Calculated properties

Compound  Space group  Theory  Width of hyperbolic range [eV]  Mean interband ε2 from 800 to 2500 nm
AgZnIn2  R-3m  r2SCAN  0.00  56
ZrRhZn  Cmcm  r2SCAN  0.00  28
Y₂NiRhAl  Imm2  r2SCAN  0.00  32
Nb₈In  I4/mmm  r2SCAN  0.00  61
LaMg3Ir  P21/m  r2SCAN  0.00  45
Ca₂MgZn₂  C2/c  r2SCAN  0.00  47
Ti6C2O2N  C2/m  r2SCAN  0.00  43
Y3IrAu2  P4/mmm  r2SCAN  0.00  24
MgPd₅In₄  P4/mmm  r2SCAN  0.00  11
LaCu₂GeN  Cmcm  r2SCAN  0.00  20
La₃N₂Br  P6₃/mmc  r2SCAN  0.32  16
VW₇  P4/mmm  r2SCAN  0.00  27
Mg6AuZn5  P2/m  r2SCAN  0.00  59
RhAl6  Cmcm  r2SCAN  0.00  61
Sr₂Ir₃PdSi₄  P4̄m2  r2SCAN  0.00  46
YAu₄Zn₆  P6̄m2  r2SCAN  0.00  53
Ag₃In  C2/m  r2SCAN  0.00  22
TiMoGa  I4/mmm  r2SCAN  0.00  41
Sr₃CaAu₆Sn₄  R3̄m  r2SCAN  0.00  38
La₂Mg₄RuIr  Amm2  r2SCAN  0.00  32
TlBi₂  P6/mmm  r²SCAN+rVV10  0.00  35
Ta2Nb3Ru  Cmmm  r2SCAN  0.00  46
Cu₇Al₃  C2/m  r2SCAN  0.00  12
YRh₄Ga₆  P6̄m2  r2SCAN  0.00  50